Simulation summary

At the transition-state theory on ωB97M-V//r2SCAN+rVV10 level, the reaction O-H* + WF6 → O-WF5* + HF on OH-terminated amorphous HfO2 (6.7 OH nm⁻²) (1.19 nm² supercell, gas pressure 10 Pa) (remark: r2SCAN+rVV10 missed its lab check on sticking probabilities; a higher saddle may lie on the way; a lower path may exist; one patch of a glass that a learned potential made) shows a log10 of the reverse rate constant in s⁻¹ (250 °C) of 7.5 and a log10 of the reaction probability per collision (250 °C) of 0.0.

At the harmonic transition-state theory on rev-vdW-DF2 level, the reaction CoCl2* + H* → CoCl* + HCl* on Si-terminated CoSi2(111) (remark: this method missed its lab check on barriers; the saddle is only one stage's, and another may be higher; DFT didn't follow the whole path) shows a log10 of the forward rate constant in s⁻¹ (200 °C, per site at unit coverages) of 2.2, a log10 of the forward rate constant in s⁻¹ (300 °C, per site at unit coverages) of 4.3, a log10 of the forward rate constant in s⁻¹ (400 °C, per site at unit coverages) of 5.7 and a log10 of the backward rate constant in s⁻¹ (300 °C, per site at unit coverages) of 11.7.